Computed values

chalcopyrite In0.5Al0.5As (I-42d) | DFT-r2SCAN | mean electron effective mass 0.09 m_e